P4Se3 in R3 by r2SCAN+rVV10 -> magnetic moment 0.00 μB per atom
cubic RhPS in P213, No. 198 by DD-r2SCANH with spin-orbit coupling -> theoretical band gap 2.01 eV
tetragonal K2UGeO6 in P42/m, No. 84 by r2SCAN+rVV10 -> average volume per atom 16.0 A^3/atom
rhombohedral CaIn2P2 in R-3m, No. 166 by GGA-PBE -> magnetic moment 0.00 μB per atom
cubic RhSeI in F-43m, No. 216 by r²SCAN -> calculated density 6.29 g/cm3, formation energy with respect to competing phases -17 meV/atom, cohesive energy per atom 3.54 eV per atom
monoclinic Nd4N2Se3 in C2/c, No. 15 by r²SCAN (remark: 4f moments left out) -> magnetic moment 0.00 μB per atom
rhombohedral AlB2 in R3m, No. 160 by GGA-PBE -> calculated density 2.86 g/cm3, formation energy with respect to competing phases 79 meV/atom, cohesive energy per atom 5.28 eV per atom, density of states at the Fermi level 0.15 per eV per atom [expt.: AlB2 (hexagonal, P6/mmm): density 3.19 g/cm³ (X-ray)]
triclinic Ag3Au5S4 in P1, No. 1 by HSE -> theoretical direct gap Eg^dir 1.95 eV
monoclinic Tl2WO2F4 in C2, No. 5 by r2SCAN+rVV10 -> magnetic moment 0.00 μB per atom
orthorhombic Cu2Be7Te8 in Imm2, No. 44 by r²SCAN -> magnetic moment 0.00 μB per atom
tetragonal LiBH4 in I-4, No. 82 by HSE -> theoretical direct gap Eg^dir 8.37 eV
YNiPt2 in Cmcm by r²SCAN -> average volume per atom 17.0 A^3/atom
orthorhombic Tl2CrBr4 in Cmce, No. 64, transition: Curie by r2SCAN+U fit to orders, mean field -> TC^MFA (total-energy mapping) 438 K
rhombohedral HfTi2Ni9 in R-3m, No. 166 by r²SCAN -> average volume per atom 11.8 A^3/atom
YNi2Si2 in I4/mmm by r2SCAN+rVV10 -> formation energy per atom -0.89 eV per atom
monoclinic MgPtI4 in P21/c, No. 14 by optB86b-vdW -> magnetic moment 0.00 μB per atom